## monoclinic Co2PtCuO4 (P2/c, #13), m/n superlattice, m = 2, n = 2
vdW-DF3-opt2 results
mean density of states in a window of roughly ±0.4 eV centred on EF: 0.473 states/eV per atom

## rhombohedral Cd2Zn2Ca2Ba (R-3m, #166)
DFT-r2SCAN results
mean density of states in a window of roughly ±0.4 eV centred on EF: 0.732 states/eV per atom

## Ti2SeS (P-3m1), 4 + 4 superlattice
DFT-HSE06 results
mean density of states in a window of roughly ±0.4 eV centred on EF: 0.399 states/eV per atom

## δ′-NbN (P63/mmc)
rev-vdW-DF2 results
mean density of states in a window of roughly ±0.4 eV centred on EF: 0.216 states/eV per atom